TaSiC2 (P6_3mc) was studied in MACE-MPA-0 (machine-learned potential), where its arithmetic mean of the Voigt and Reuss shear moduli equals 49.43 GPa, its polycrystalline Young's modulus (Hill) equals 134.8 GPa, its stiffness matrix element C11 equals 244.8 GPa, its stiffness matrix element C12 equals 108.2 GPa, its stiffness matrix element C13 equals 139.3 GPa and its stiffness matrix element C33 equals 225.2 GPa. Within PET-OMat-S (machine-learned potential), NbTa2 (P-3m1) is found to have an arithmetic mean of the Voigt and Reuss shear moduli of 30.24 GPa, a polycrystalline Young's modulus (Hill) of 85.90 GPa, a stiffness matrix element C11 of 218.1 GPa, a stiffness matrix element C12 of 162.9 GPa, a stiffness matrix element C13 of 158.2 GPa and a stiffness matrix element C33 of 218.9 GPa. Fe2PtNi (P2/m) was studied in MACE-MPA-0 (machine-learned potential), where its arithmetic mean of the Voigt and Reuss shear moduli equals 70.98 GPa, its polycrystalline Young's modulus (Hill) equals 190.5 GPa, its νH equals 0.342, its aggregate compressional wave velocity VP equals 5.006 km s⁻¹, its vt (polycrystal) equals 2.455 km s⁻¹ and its elastic Debye temperature θD equals 350.2 K. Within SevenNet-0 (machine-learned potential), Mn (Fm-3m) is found to have an arithmetic mean of the Voigt and Reuss shear moduli of 44.70 GPa, a polycrystalline Young's modulus (Hill) of 126.7 GPa, a stiffness matrix element C11 of 277.3 GPa, a stiffness matrix element C12 of 241.3 GPa, a stiffness matrix element C44 of 80.89 GPa and a νH of 0.417. When Mn (I-43m) is measured, the Young's modulus is 201 GPa (293 K). When Mn (cubic) is measured, the Poisson's ratio is 0.24. When Mn (α, I-43m) is measured, the shear modulus is 79.5 GPa.